[rVV10] Bi2 In2 Se5 (space group P3̄m1) (remark: without LO-TO splitting): highest Γ-point phonon frequency = 158 cm⁻¹
[DFT-r2SCAN] Al1 As3 Ga4 P2 (space group R3m), +3% biaxial strain in the (0001) plane (remark: without LO-TO splitting): highest Γ-point phonon frequency = 398 cm⁻¹
[SevenNet-0+D3(BJ) (machine-learned potential)] As1 B1 Ga1 N1 (space group P6̄m2) (remark: doubtful: it relaxed to a cell whose proportions differ from the given one's by over 8%; without LO-TO splitting): highest Γ-point phonon frequency = 730 cm⁻¹
[DFT-PBEsol] Hg2 Mg1 Mn2 Te5 (space group Imm2), on the lattice of MgCd2Hg2Te5 (remark: without LO-TO splitting): highest Γ-point phonon frequency = 250 cm⁻¹
[HSE06+D3(BJ)] Au1 Cd1 I3 (space group C2/m) (remark: without LO-TO splitting): highest Γ-point phonon frequency = 151 cm⁻¹
[DFT-HSE06] CaVPt2Sn (space group I-4m2) (remark: without LO-TO splitting): highest Γ-point phonon frequency = 230 cm⁻¹
[PET-MAD-S 1.6+D3(BJ) (machine-learned potential)] Ag2 Cs1 F6 Rh1 (space group R3̄) (remark: without LO-TO splitting): highest Γ-point phonon frequency = 525 cm⁻¹
[DFT-r2SCAN] strontium orthoplumbate (Sr₂PbO₄) (space group Pbam) (remark: without LO-TO splitting): highest Γ-point phonon frequency = 533 cm⁻¹
[DFT (LDA)] Al1 Cu2 Sn3 (space group Fmm2), -3.6% uniaxial strain along [010] (remark: without LO-TO splitting): highest Γ-point phonon frequency = 204 cm⁻¹
[DFT-HSE06] Ge3 Se1 Sn1 Te3 (space group P4/mmm) (remark: without LO-TO splitting): highest Γ-point phonon frequency = 143 cm⁻¹
[DFT-r2SCAN] Al5 As4 In2 P3 (space group R3m), +0.5% biaxial strain in the (0001) plane (remark: without LO-TO splitting): highest Γ-point phonon frequency = 448 cm⁻¹
[SevenNet-0 (machine-learned potential)] Ni1 Sr1 (space group P6₃/mmc), on the lattice of BaNi (remark: without LO-TO splitting): highest Γ-point phonon frequency = 112 cm⁻¹
[DFT-r2SCAN] BaPtSn2 (space group R-3m) (remark: without LO-TO splitting): highest Γ-point phonon frequency = 149 cm⁻¹
[DFT-r2SCAN] IrRh7 (space group Fm-3m) (remark: without LO-TO splitting): highest Γ-point phonon frequency = 240 cm⁻¹
[DFT-r2SCAN] Al4 Co3 Ir1 (space group P4/mmm) (remark: without LO-TO splitting): highest Γ-point phonon frequency = 439 cm⁻¹
[MACE-MPA-0 (machine-learned potential)] Ag2 Mg1 Sn1 Te4 (space group I4̄), -1.2% uniaxial strain along [100] (remark: without LO-TO splitting): highest Γ-point phonon frequency = 217 cm⁻¹